Relaxed structures from a DFT study of interstitial Ge near the interface of HfO2/SiO2 on Si0.75Ge0.25(001) strained to Si

They can include metastable forms and reference structures, such as a clean host or a free molecule. Learned potentials proposed many of the starting structures, and made any amorphous part.

A periodic cell (Ge23H4Hf33O130Si100), relaxed in r2SCAN:
290
Lattice="10.8885 0 0 0 10.8885 0 1.0626 -0.3853 38.1647" pbc="T T T"
O 3.048 2.529 0.022
Si 4.093 3.786 0.199
Si 2.109 7.19 0.246
O 8.355 8.076 0.153
Si 9.497 9.238 0.217
Si 1.687 1.666 0.281
Si 7.235 6.93 0.415
Si 4.219 9.433 0.351
Si 7.458 1.695 0.515
Si 9.087 3.439 0.513
Ge 0.697 4.835 0.679
Si 3.065 5.432 1.538
Si 0.309 8.14 1.488
Ge 2.861 0.009 1.578
Si 5.691 2.744 1.633
Ge 0.105 2.562 1.727
Ge 8.335 5.324 1.735
Ge 5.632 8.115 1.681
Si 8.5 10.869 1.668
Si 9.855 6.753 2.914
Si 4.304 1.352 2.955
Si 1.509 9.528 3
Ge 7.027 9.561 3.042
Ge 1.498 4.212 3.074
Si 4.271 6.757 3.102
Si 9.708 1.264 3.233
Si 6.904 4.082 3.152
Si 5.602 0.022 4.399
Ge 2.932 2.7 4.367
Ge 8.428 8.106 4.367
Si 2.879 8.183 4.384
Si 8.313 2.721 4.466
Si 0.157 5.516 4.496
Si 5.615 5.456 4.515
Si 0.24 10.83 4.503
Si 1.556 1.368 5.825
Si 6.953 1.355 5.78
Si 4.228 4.102 5.799
Si 9.696 4.097 5.823
Si 7.008 6.82 5.829
Si 1.543 6.854 5.793
Si 4.26 9.532 5.781
Si 9.719 9.503 5.8
Si 2.941 0.034 7.177
Ge 8.338 -0.007 7.156
Ge 5.579 2.707 7.16
Si 11.074 2.735 7.184
Ge 2.882 5.474 7.184
Si 8.359 5.466 7.195
Si 5.634 8.184 7.178
Ge 11.05 8.151 7.203
Si 9.712 1.368 8.544
Si 4.263 1.363 8.602
Si 1.518 4.103 8.572
Ge 6.959 4.113 8.563
Si 4.293 6.816 8.562
Si 9.69 6.795 8.613
Si 6.983 9.529 8.576
Ge 1.547 9.571 8.567
Si 5.666 0.024 9.946
Si 11.012 0.004 9.931
Si 2.923 2.788 9.918
Ge 8.329 2.697 9.963
Si 11.065 5.447 9.964
Si 5.601 5.465 9.965
Ge 2.939 8.173 9.971
Si 8.334 8.181 9.96
Si 1.528 1.396 11.152
Si 9.674 4.111 11.299
Si 1.533 6.806 11.34
Si 6.959 6.826 11.305
Si 4.349 9.559 11.303
Si 6.975 1.339 11.411
Si 4.28 4.11 11.376
Si 9.67 9.543 11.368
Ge 2.934 0.104 12.524
Ge 11.03 2.659 12.562
Si 2.948 5.532 12.717
Ge 8.308 5.472 12.709
Si 11.071 8.181 12.697
Si 8.311 -0.025 12.814
Si 5.636 2.729 12.777
Ge 5.657 8.189 12.764
Ge 1.537 4.071 13.9
Si 1.621 9.594 13.892
Si 4.264 1.327 14.091
Si 9.745 1.317 14.081
Si 9.719 6.847 14.091
Si 6.959 4.099 14.177
Si 4.211 6.909 14.198
Ge 7.01 9.521 14.365
Si 2.619 2.501 15.243
Si 10.895 5.212 15.248
Si 0.523 0.176 15.317
Si 8.69 2.968 15.333
Si 3.234 8.765 15.368
Si 5.029 10.414 15.418
Si 5.815 5.757 15.459
Si 8.229 7.83 15.637
O 1.546 1.377 15.76
O 9.794 4.101 15.815
O 7.039 6.747 15.901
H 0.778 5.824 16.35
O 3.056 3.307 16.584
O 8.157 2.19 16.671
O 11.166 10.244 16.723
H 5.267 -0.043 16.826
O 2.451 8.642 16.838
O 5.087 5.413 16.879
O 8.88 8.073 17.131
Si 1.254 9.358 17.693
Si 2.584 3.377 18.128
O 6.467 3.564 18.051
Si 7.845 2.72 18.167
O 1.058 3.969 18.237
O 10.014 5.903 18.164
Si 5.299 4.658 18.283
Si 9.768 7.493 18.367
O 11.2 8.244 18.393
O 2.678 1.895 18.741
O 9.217 3.46 18.663
O 3.815 4.215 18.805
Si 10.493 4.485 18.811
O 1.944 10.259 18.848
O 7.426 1.506 19.124
O 5.934 5.588 19.449
Si 2.057 0.756 19.685
O 8.984 7.735 19.796
O 0.558 1.286 20.047
O 6.661 10.073 20.137
Si 7.523 0.55 20.407
O 10.724 4.738 20.381
O 9.12 0.265 20.588
O 2.92 0.571 21.034
Si 6.382 5.196 20.959
Si 10.38 1.04 21.209
O 7.827 4.538 21.226
Si 9.19 7.996 21.386
Hf 5.994 8.804 21.468
O 5.282 4.161 21.589
O 6.382 6.667 21.665
O 10.363 8.958 21.734
O 7.07 1.216 21.8
O 3.248 5.76 21.814
Hf 9.71 4.468 21.985
O 4.142 8.234 22.032
O 10.022 2.423 22.055
O 9.319 6.586 22.24
O 7.852 8.579 22.217
O 2.849 3.144 22.317
Si 3.885 4.368 22.342
O 1.543 7.699 22.301
O 11.032 0.284 22.49
Si 3.007 7.188 22.52
O 5.383 10.284 22.727
Hf 3.145 1.036 22.942
O 11.288 4.82 23.297
Hf 0.687 9.237 23.275
O 2.577 9.956 23.442
Hf 7.578 6.643 23.49
Hf 6.574 0.854 23.686
O 4.901 1.966 23.733
O 1.585 1.816 23.883
O 3.836 4.604 24
O 6.466 5.013 23.966
Hf 10.43 1.543 24.111
O 8.856 4.869 24.105
O 8.404 1.986 24.157
O 3.342 7.21 24.195
O 5.875 7.622 24.191
Hf 1.841 3.831 24.322
Hf 4.432 9.197 24.275
O 11.459 7.831 24.81
Hf 10.428 6.036 24.884
O 8.731 7.46 24.938
O 10.631 10.603 24.883
O 6.216 10.151 25.04
Hf 5.035 5.927 25.131
O 3.712 0.343 25.2
Hf 7.499 3.611 25.16
O 10.996 3.08 25.407
O 1.378 5.484 25.617
O 6.577 1.675 25.696
Hf 4.539 2.206 25.867
O 2.713 3.015 26.047
O 5.585 4.016 26.077
Hf 2.152 7.322 26.159
O 3.712 8.777 26.178
O 6.702 6.274 26.466
O 3.758 6.029 26.655
O 8.6 9.776 26.671
O 9.79 6.001 26.76
Hf 6.815 -0.238 26.902
Hf 8.298 7.592 26.93
Hf 10.518 10.425 26.937
O 1.45 0.781 26.99
O 1.276 9.124 27.014
Hf 3.014 10.48 27.046
O 7.996 3.761 27.051
O 9.921 1.459 27.176
Hf 0.937 2.721 27.305
O 4.688 0.894 27.495
O 6.494 8.815 27.69
Hf 6.51 4.92 28.036
O 1.943 6.909 28.22
O 9.97 7.95 28.17
O 7.267 1.141 28.333
O 10.387 3.921 28.352
Hf 8.877 2.5 28.523
O 2.24 3.796 28.465
O 4.906 3.674 28.595
Hf 3.378 5.475 28.638
O 8.02 6.178 28.696
Hf 9.952 5.86 28.901
O 5.226 6.392 28.99
O 2.759 9.735 29.008
O 10.616 10.34 29.018
Hf 0.829 8.516 29.126
Hf 5.602 1.89 29.345
O 0.919 1.875 29.486
O 7.3 3.475 29.548
Hf 5.775 8.329 29.52
O 5.417 10.492 29.79
O 3.731 1.518 30.032
Hf 2.352 2.973 30.346
O 11.064 6.94 30.263
O 9.274 1.882 30.418
O 2.907 5.113 30.524
O 7.388 8.209 30.504
Hf 3.613 10.378 30.646
Hf 10.897 0.494 30.727
O 9.536 4.664 30.898
O 4.4 8.475 31.001
O 0.906 9.367 31.033
O 5.853 2.507 31.379
Hf 7.928 3.244 31.541
O 1.944 0.874 31.731
O 1.055 3.694 31.802
Si 10.575 4.503 32.117
Si 7.712 8.409 32.074
O 3.504 3.387 32.215
O 7.072 4.929 32.218
O 9.17 7.846 32.348
Hf 11.162 7.873 32.291
O 9.882 0.095 32.419
O 2.393 7.215 32.373
O 7.46 9.957 32.442
Hf 2.512 5.191 32.599
Si 4.834 2.606 32.655
O 7.809 1.708 32.778
O 11.231 5.817 32.777
O 3.21 9.849 32.802
O 6.5 7.594 32.888
O 4.263 1.121 33.018
Si 8.408 0.245 33.062
Si 2.748 0.484 33.115
O 4.725 5.952 33.082
Hf 4.064 7.963 33.053
O 9.765 3.58 33.22
Si 6.374 5.941 33.232
O 5.446 3.318 33.988
O 11.184 8.718 34.089
O 1.925 0.785 34.434
O 2.456 5.238 34.56
O 7.185 5.838 34.646
O 8.266 0.044 34.683
Si 9.982 3.415 34.882
O 3.395 7.697 34.903
O 11.515 2.877 35.225
O 8.8 2.472 35.418
O 9.631 4.891 35.432
O 9.256 7.45 35.398
O 3.49 2.548 35.461
Si 5.12 2.781 35.511
Si 2.459 6.519 35.542
Si 10.747 8.132 35.521
O 6.197 1.545 35.631
Si 1.968 1.948 35.576
Si 8.483 6.043 35.615
Si 7.804 1.21 35.702
O 11.828 6.979 35.876
O 5.463 3.767 36.766
O 10.794 9.194 36.782
O 1.913 1.205 37.016
O 2.98 6.022 36.991
O 7.866 5.965 37.115
O 8.098 0.722 37.206
H 10.582 3.439 37.321
H 5.983 9.699 37.379
O 4.199 7.97 37.926

A periodic cell (Ge23H4Hf33O130Si100), relaxed in r2SCAN:
290
Lattice="10.8885 0 0 0 10.8885 0 1.0626 -0.3853 38.1647" pbc="T T T"
O 2.786 2.799 0.095
O 8.153 8.316 0.114
Si 4.005 3.881 0.236
Si 9.408 9.358 0.17
Si 1.54 1.778 0.338
Si 2.078 7.125 0.265
Si 4.065 9.487 0.317
Si 7.128 7.087 0.363
Si 7.379 1.756 0.514
Si 9.004 3.492 0.5
Ge 10.505 5.908 0.679
Si 0.193 8.23 1.405
Ge 2.769 0.092 1.577
Si 5.604 2.774 1.638
Si 3.046 5.538 1.645
Si 8.464 0.074 1.658
Ge 8.152 5.425 1.669
Ge 5.527 8.217 1.655
Ge 10.888 2.783 1.768
Si 4.265 1.363 2.991
Ge 1.546 4.203 2.993
Si 9.876 6.713 2.973
Si 1.496 9.493 2.994
Ge 7.003 9.605 2.985
Si 4.333 6.792 3.13
Si 9.755 1.28 3.188
Si 6.911 4.051 3.169
Ge 8.4 8.126 4.312
Si 5.61 0.02 4.396
Ge 2.914 2.719 4.39
Si 2.906 8.17 4.391
Si 8.36 2.688 4.459
Si 0.226 5.464 4.492
Si 5.647 5.454 4.53
Si 0.243 10.826 4.482
Si 1.585 1.334 5.825
Si 6.974 1.345 5.772
Si 4.261 4.078 5.803
Si 9.745 4.063 5.817
Si 1.579 6.825 5.792
Si 7.059 6.798 5.825
Si 4.284 9.523 5.784
Si 9.742 9.475 5.769
Ge 8.356 -0.035 7.138
Si 2.963 0.013 7.183
Si 0.212 2.692 7.185
Ge 5.616 2.698 7.163
Si 8.417 5.448 7.189
Ge 2.925 5.458 7.186
Ge 11.069 8.122 7.185
Si 5.669 8.168 7.168
Si 9.74 1.326 8.539
Si 4.295 1.345 8.597
Si 1.552 4.075 8.56
Ge 7.009 4.093 8.557
Si 4.337 6.793 8.56
Si 9.729 6.774 8.616
Ge 1.574 9.536 8.558
Si 7.013 9.506 8.572
Si 5.695 0.002 9.941
Si 11.043 -0.031 9.928
Si 2.954 2.766 9.916
Ge 8.367 2.666 9.959
Si 5.646 5.441 9.962
Si 11.103 5.419 9.959
Ge 2.973 8.145 9.965
Si 8.366 8.159 9.956
Si 1.558 1.367 11.146
Si 9.71 4.082 11.294
Si 1.571 6.776 11.338
Si 6.995 6.803 11.304
Si 4.378 9.536 11.297
Si 7.007 1.314 11.407
Si 4.317 4.086 11.37
Si 9.702 9.514 11.368
Ge 2.965 0.079 12.521
Ge 11.063 2.631 12.558
Ge 8.344 5.446 12.705
Si 2.984 5.505 12.716
Si 11.105 8.15 12.694
Si 8.342 -0.051 12.811
Si 5.668 2.703 12.774
Ge 5.688 8.166 12.759
Ge 1.57 4.044 13.896
Si 1.652 9.568 13.889
Si 4.295 1.303 14.09
Si 9.774 1.292 14.078
Si 9.753 6.82 14.09
Si 6.991 4.075 14.173
Si 4.242 6.886 14.196
Ge 7.039 9.497 14.361
Si 2.648 2.475 15.242
Si 10.928 5.185 15.245
Si 0.552 0.15 15.312
Si 8.719 2.944 15.332
Si 3.264 8.742 15.368
Si 5.06 10.39 15.416
Si 5.845 5.734 15.456
Si 8.259 7.807 15.633
O 1.577 1.349 15.757
O 9.826 4.074 15.814
O 7.072 6.721 15.899
H 0.811 5.795 16.349
O 3.076 3.283 16.584
O 8.181 2.171 16.669
O 11.191 10.219 16.719
H 5.298 -0.067 16.824
O 2.479 8.622 16.839
O 5.112 5.391 16.874
O 8.906 8.055 17.128
Si 1.279 9.337 17.692
O 6.486 3.543 18.05
Si 2.603 3.358 18.128
Si 7.865 2.701 18.165
O 1.077 3.951 18.238
O 10.036 5.885 18.162
Si 5.319 4.638 18.279
Si 9.791 7.474 18.366
O 11.225 8.223 18.392
O 2.695 1.878 18.746
O 9.236 3.443 18.662
O 3.835 4.198 18.801
Si 10.511 4.467 18.811
O 1.964 10.242 18.847
O 7.447 1.486 19.121
O 5.951 5.568 19.447
Si 2.07 0.737 19.686
O 9.005 7.718 19.793
O 0.57 1.264 20.046
O 6.671 10.058 20.137
Si 7.535 0.533 20.408
O 10.738 4.72 20.381
O 9.131 0.246 20.593
O 2.93 0.554 21.037
Si 6.392 5.179 20.959
Si 10.392 1.022 21.21
O 7.837 4.523 21.23
Si 9.202 7.98 21.384
Hf 6.004 8.789 21.468
O 5.29 4.146 21.589
O 6.389 6.651 21.665
O 10.372 8.944 21.737
O 7.079 1.202 21.798
O 3.257 5.746 21.815
Hf 9.721 4.453 21.984
O 4.151 8.22 22.034
O 10.033 2.407 22.054
O 9.33 6.571 22.239
O 7.862 8.561 22.212
O 2.856 3.13 22.318
Si 3.894 4.353 22.343
O 1.552 7.685 22.303
O 11.046 0.271 22.492
Si 3.017 7.174 22.521
O 5.394 10.269 22.727
Hf 3.152 1.023 22.945
O 11.296 4.806 23.298
Hf 0.696 9.224 23.277
O 2.587 9.942 23.445
Hf 7.587 6.628 23.487
Hf 6.581 0.842 23.685
O 4.909 1.953 23.732
O 1.593 1.804 23.887
O 3.845 4.589 24.002
O 6.473 4.999 23.969
Hf 10.438 1.53 24.111
O 8.864 4.855 24.105
O 8.411 1.974 24.157
O 3.35 7.196 24.197
O 5.883 7.608 24.19
Hf 1.849 3.819 24.324
Hf 4.442 9.184 24.275
O 11.465 7.819 24.811
Hf 10.434 6.024 24.885
O 8.735 7.446 24.939
O 10.636 10.592 24.885
O 6.222 10.141 25.04
Hf 5.042 5.915 25.133
O 3.718 0.333 25.201
Hf 7.507 3.598 25.162
O 11.002 3.067 25.409
O 1.384 5.472 25.618
O 6.584 1.664 25.696
Hf 4.545 2.195 25.868
O 2.719 3.004 26.051
O 5.591 4.005 26.081
Hf 2.159 7.31 26.159
O 3.717 8.767 26.177
O 6.705 6.265 26.471
O 3.764 6.017 26.657
O 8.604 9.764 26.672
O 9.794 5.989 26.76
Hf 6.821 -0.247 26.903
Hf 8.302 7.58 26.931
Hf 10.522 10.414 26.939
O 1.454 0.77 26.996
O 1.281 9.114 27.013
Hf 3.02 10.471 27.045
O 8 3.751 27.054
O 9.924 1.447 27.179
Hf 0.941 2.71 27.307
O 4.691 0.887 27.498
O 6.491 8.811 27.693
Hf 6.514 4.91 28.04
O 1.949 6.899 28.218
O 9.977 7.94 28.168
O 7.267 1.129 28.339
O 10.391 3.908 28.352
Hf 8.879 2.488 28.524
O 2.242 3.786 28.468
O 4.907 3.667 28.604
Hf 3.384 5.465 28.64
O 8.027 6.166 28.697
Hf 9.959 5.849 28.901
O 5.229 6.384 28.993
O 2.769 9.722 29.005
O 10.62 10.329 29.022
Hf 0.837 8.508 29.122
Hf 5.601 1.877 29.354
O 0.923 1.863 29.495
Hf 5.77 8.326 29.522
O 7.301 3.462 29.55
O 5.412 10.488 29.802
O 3.729 1.509 30.041
O 11.074 6.933 30.261
O 9.277 1.875 30.421
Hf 2.354 2.967 30.351
O 2.902 5.111 30.526
O 7.391 8.213 30.495
Hf 10.9 0.486 30.733
Hf 3.604 10.367 30.654
O 9.542 4.662 30.89
O 4.397 8.468 31.007
O 0.926 9.361 31.03
O 5.851 2.502 31.39
Hf 7.932 3.237 31.54
O 1.948 0.861 31.747
O 1.054 3.686 31.808
Si 10.576 4.501 32.113
Si 7.719 8.408 32.065
O 3.503 3.383 32.215
O 7.075 4.925 32.201
O 9.177 7.844 32.337
Hf 11.171 7.868 32.283
O 9.883 0.095 32.427
O 2.398 7.214 32.398
O 7.465 9.954 32.441
Hf 2.515 5.187 32.602
Si 4.832 2.606 32.666
O 7.807 1.705 32.78
O 11.236 5.812 32.777
O 3.223 9.843 32.824
O 6.503 7.592 32.873
O 4.261 1.125 33.043
Si 8.407 0.243 33.067
Si 2.751 0.476 33.133
O 4.732 5.944 33.062
Hf 4.077 7.956 33.066
O 9.748 3.588 33.212
Si 6.38 5.939 33.213
O 5.429 3.33 34.003
O 11.203 8.741 34.062
O 1.922 0.772 34.452
O 2.475 5.215 34.564
O 7.201 5.845 34.62
O 8.246 0.047 34.689
Si 9.964 3.419 34.874
O 3.467 7.645 34.932
O 11.499 2.882 35.202
O 8.779 2.478 35.409
O 9.623 4.893 35.432
O 9.296 7.452 35.366
O 3.472 2.538 35.48
Si 5.099 2.794 35.527
Si 10.78 8.149 35.495
O 6.174 1.558 35.643
Si 1.942 1.952 35.575
Si 8.494 6.065 35.592
Si 2.497 6.486 35.56
Si 7.783 1.218 35.702
O 11.881 7.017 35.845
O 10.795 9.227 36.738
O 5.43 3.77 36.794
O 1.832 1.265 37.039
O 2.957 5.931 37.02
O 7.846 6.038 37.08
O 8.07 0.736 37.209
H 10.532 3.446 37.307
H 5.832 9.704 37.32
O 4.045 8.003 37.928

A periodic cell (Ge23H4Hf33O130Si100), relaxed in r2SCAN:
290
Lattice="10.8885 0 0 0 10.8885 0 1.0626 -0.3853 38.1647" pbc="T T T"
Ge 10.772 6.375 0.005
O 2.637 8.333 0.047
O 2.753 2.759 0.089
Si 2.195 6.75 0.064
O 8.042 8.316 0.1
Si 1.516 1.729 0.334
Si 4.033 3.762 0.268
Si 3.889 9.347 0.341
Si 9.314 9.319 0.284
Si 7.12 7.01 0.39
Si 7.386 1.773 0.528
Si 8.992 3.542 0.52
Ge 2.716 0.058 1.595
Ge 5.458 8.14 1.637
Si 8.387 0.072 1.695
Si 5.584 2.7 1.677
Ge 10.847 2.739 1.746
Si 3.102 5.416 1.679
Si 10.815 8.167 1.654
Ge 8.184 5.402 1.754
Si 4.165 1.359 3.004
Ge 1.441 4.218 2.98
Si 1.405 9.481 2.982
Ge 6.887 9.591 2.99
Si 9.588 6.798 3.107
Si 9.675 1.299 3.203
Si 6.804 4.083 3.163
Si 4.256 6.784 3.161
Si 5.497 0.021 4.411
Ge 2.798 2.746 4.387
Si 2.805 8.175 4.39
Si 8.25 2.715 4.453
Si 10.976 5.502 4.458
Ge 8.207 8.16 4.461
Si 0.151 10.817 4.486
Si 5.55 5.452 4.568
Si 1.472 1.351 5.826
Si 6.877 1.357 5.771
Si 4.142 4.092 5.819
Si 9.635 4.088 5.812
Si 1.461 6.837 5.781
Si 4.173 9.525 5.8
Si 9.625 9.516 5.808
Si 6.898 6.807 5.917
Si 2.862 0.034 7.187
Ge 8.254 0.005 7.17
Ge 5.511 2.705 7.165
Si 10.993 2.72 7.189
Ge 2.801 5.476 7.195
Si 8.316 5.463 7.215
Ge 10.965 8.139 7.191
Si 5.526 8.184 7.228
Si 4.199 1.358 8.608
Si 9.635 1.366 8.559
Si 1.444 4.093 8.575
Ge 6.899 4.106 8.567
Si 4.199 6.808 8.595
Si 9.633 6.793 8.632
Si 6.909 9.529 8.591
Ge 1.468 9.558 8.564
Si 10.943 -0.003 9.934
Si 2.86 2.786 9.922
Si 5.599 0.023 9.962
Ge 8.263 2.696 9.98
Si 11.007 5.442 9.979
Si 5.54 5.461 9.971
Ge 2.856 8.174 9.991
Si 8.27 8.181 9.969
Si 1.467 1.387 11.151
Si 9.614 4.107 11.31
Si 6.898 6.822 11.311
Si 4.283 9.554 11.313
Si 6.915 1.336 11.425
Si 4.223 4.104 11.381
Si 1.47 6.802 11.361
Si 9.608 9.54 11.377
Ge 2.873 0.103 12.529
Ge 10.979 2.655 12.564
Si 2.898 5.531 12.725
Ge 8.252 5.473 12.716
Si 11.012 8.184 12.709
Si 8.258 -0.026 12.825
Si 5.58 2.728 12.787
Ge 5.603 8.188 12.772
Ge 1.49 4.065 13.903
Si 1.569 9.593 13.904
Si 4.211 1.321 14.092
Si 9.701 1.312 14.088
Si 9.667 6.845 14.096
Si 6.91 4.096 14.184
Si 4.165 6.901 14.208
Ge 6.962 9.519 14.374
Si 2.579 2.502 15.247
Si 10.851 5.213 15.245
Si 0.482 0.181 15.333
Si 8.649 2.968 15.333
Si 3.192 8.76 15.367
Si 4.98 10.412 15.42
Si 5.776 5.755 15.468
Si 8.188 7.829 15.646
O 1.501 1.387 15.775
O 9.748 4.106 15.817
O 6.996 6.75 15.913
H 0.738 5.827 16.343
O 3.044 3.308 16.579
O 8.129 2.19 16.674
O 11.136 10.252 16.744
H 5.208 -0.042 16.829
O 2.417 8.639 16.842
O 5.062 5.405 16.892
O 8.85 8.064 17.139
Si 1.229 9.359 17.701
Si 2.579 3.372 18.124
O 6.458 3.565 18.074
Si 7.837 2.72 18.173
O 1.051 3.962 18.228
O 10 5.898 18.169
Si 5.287 4.658 18.296
Si 9.748 7.487 18.369
O 11.176 8.243 18.399
O 2.682 1.885 18.728
O 9.215 3.453 18.664
O 3.805 4.208 18.816
Si 10.489 4.479 18.806
O 1.931 10.252 18.857
O 7.428 1.502 19.127
O 5.928 5.595 19.455
Si 2.066 0.752 19.681
O 8.974 7.73 19.803
O 0.576 1.297 20.055
O 6.684 10.066 20.139
Si 7.543 0.544 20.406
O 10.738 4.731 20.374
O 9.141 0.262 20.578
O 2.939 0.569 21.026
Si 6.408 5.197 20.954
Si 10.395 1.038 21.21
O 7.854 4.54 21.213
Si 9.212 7.994 21.387
Hf 6.025 8.798 21.471
O 5.315 4.155 21.588
O 6.416 6.666 21.667
O 10.395 8.948 21.723
O 7.101 1.21 21.802
O 3.28 5.758 21.811
Hf 9.733 4.465 21.981
O 4.172 8.232 22.033
O 10.041 2.42 22.059
O 9.347 6.583 22.24
O 7.882 8.581 22.228
O 2.882 3.14 22.315
Si 3.918 4.365 22.337
O 1.573 7.693 22.302
O 11.042 0.276 22.489
Si 3.038 7.184 22.519
O 5.406 10.286 22.727
Hf 3.182 1.029 22.932
O 11.321 4.814 23.289
Hf 0.715 9.234 23.27
O 2.605 9.955 23.439
Hf 7.612 6.641 23.491
Hf 6.606 0.848 23.686
O 4.935 1.963 23.733
O 1.618 1.806 23.871
O 3.87 4.602 23.995
O 6.501 5.007 23.956
Hf 10.463 1.536 24.111
O 8.891 4.868 24.106
O 8.438 1.981 24.158
O 3.376 7.208 24.194
O 5.908 7.619 24.189
Hf 1.876 3.823 24.309
Hf 4.463 9.195 24.274
O 11.499 7.831 24.81
Hf 10.471 6.034 24.874
O 8.778 7.463 24.929
O 10.672 10.599 24.887
O 6.258 10.145 25.036
Hf 5.072 5.921 25.121
O 3.753 0.333 25.197
Hf 7.538 3.608 25.155
O 11.037 3.076 25.401
O 1.42 5.48 25.608
O 6.615 1.669 25.694
Hf 4.578 2.2 25.863
O 2.753 3.01 26.036
O 5.626 4.012 26.07
Hf 2.188 7.318 26.159
O 3.75 8.771 26.179
O 6.756 6.263 26.448
O 3.8 6.028 26.649
O 8.647 9.779 26.671
O 9.839 6.003 26.753
Hf 6.858 -0.236 26.896
Hf 8.352 7.589 26.916
Hf 10.566 10.423 26.942
O 1.496 0.778 26.985
O 8.046 3.752 27.046
O 1.318 9.119 27.019
Hf 3.057 10.475 27.043
O 9.973 1.459 27.179
Hf 0.984 2.719 27.295
O 4.734 0.889 27.491
O 6.549 8.799 27.664
Hf 6.564 4.914 28.021
O 1.984 6.901 28.224
O 10.019 7.947 28.172
O 7.324 1.146 28.321
O 10.441 3.923 28.346
Hf 8.935 2.501 28.526
O 2.295 3.786 28.457
O 4.961 3.668 28.582
Hf 3.43 5.471 28.623
O 8.067 6.178 28.686
Hf 10.002 5.863 28.901
O 5.287 6.382 28.976
O 2.789 9.745 29.01
O 10.664 10.338 29.026
Hf 0.87 8.515 29.139
Hf 5.669 1.9 29.34
O 0.969 1.866 29.485
O 7.348 3.466 29.547
Hf 5.885 8.306 29.497
O 5.502 10.481 29.76
O 3.8 1.514 30.026
Hf 2.409 2.957 30.335
O 11.106 6.94 30.278
O 9.323 1.873 30.424
O 2.978 5.097 30.509
O 7.509 8.21 30.486
Hf 3.7 10.381 30.612
Hf 10.95 0.49 30.739
O 9.576 4.665 30.875
O 4.474 8.459 30.927
O 0.931 9.363 31.054
O 5.898 2.524 31.391
Hf 7.977 3.23 31.545
O 2.001 0.878 31.726
O 1.096 3.695 31.77
Si 10.613 4.495 32.093
Si 7.798 8.427 32.059
O 3.541 3.383 32.22
O 7.151 4.922 32.227
O 2.471 7.204 32.316
Hf 11.243 7.866 32.325
O 9.253 7.898 32.414
O 7.514 9.972 32.41
O 9.944 0.102 32.452
Hf 2.538 5.187 32.557
Si 4.879 2.619 32.672
O 3.305 9.845 32.73
O 7.848 1.699 32.786
O 11.272 5.804 32.763
O 6.57 7.602 32.839
O 4.319 1.128 33.028
Hf 4.174 7.949 32.951
Si 8.457 0.242 33.071
Si 2.819 0.464 33.097
O 4.822 5.951 33.083
O 9.801 3.559 33.185
Si 6.47 5.955 33.228
O 5.464 3.329 34.021
O 11.419 8.571 34.188
O 1.993 0.71 34.43
O 2.493 5.313 34.505
O 7.332 5.907 34.613
O 8.29 0.009 34.687
Si 10.017 3.357 34.848
O 3.551 7.793 34.819
O 11.55 2.82 35.166
O 8.82 2.432 35.377
O 9.703 4.827 35.418
O 3.505 2.504 35.474
Si 5.138 2.743 35.531
Si 2.792 6.536 35.502
O 9.526 7.341 35.493
O 6.203 1.495 35.588
Si 1.987 1.889 35.56
Si 8.605 6.015 35.629
Si 7.813 1.183 35.695
Si 10.979 8.075 35.651
O 1.311 7.035 36.14
O 3.692 5.927 36.696
O 5.499 3.65 36.837
O 10.885 9.157 36.879
O 1.843 1.203 37.017
O 7.911 5.944 37.091
O 8.077 0.748 37.217
H 5.554 9.453 37.236
H 10.495 3.495 37.322
